First-principles data

In4LaY [#216] by HSE06 -> incompressibility 62 GPa
ZrNbSi2Sb2 [P4mm] by HSE06 -> incompressibility 133 GPa
W2RuAg [#65] by PET-OMAD-S (machine-learned potential) -> incompressibility 273 GPa
ordered Cd2Sn0.5Si0.5O4 [#10] by SevenNet-0 (machine-learned potential) -> incompressibility 145 GPa
Ag2CdGeS2Te2 [#5] by PBEsol -> incompressibility 50 GPa
PtAuCuZn [#47] by SevenNet-l3i5 (machine-learned potential) -> incompressibility 154 GPa
V6Cr3Mo [#38] by PET-OMat-S (machine-learned potential) -> incompressibility 200 GPa
Ga2B2AsP3 [#6] by SevenNet-l3i5 (machine-learned potential) -> incompressibility 105 GPa
CaLa2TiO6 [#12] by MACE-MPA-0+D3(BJ) (machine-learned potential) -> incompressibility 139 GPa
Zr3RhGa5 [P-62m] by PET-OMat-S (machine-learned potential) -> incompressibility 118 GPa
Li2TiF6 [#162] by PET-MAD-S 1.6+D3(BJ) (machine-learned potential) -> incompressibility 68 GPa
ZrTiAu [#107] by LDA -> incompressibility 154 GPa
ScTiCuGa [#99] by PBEsol -> incompressibility 110 GPa
TiRhZn [#164] by MACE-MPA-0 (machine-learned potential) -> incompressibility 154 GPa
LaPt2Ga [R-3m] by PBEsol -> incompressibility 113 GPa
CdHg2STe2 [#21] by Stillinger-Weber (force field) (remark: doubtful: it relaxed to a cell whose proportions differ from the given one's by over 8%) -> incompressibility 40 GPa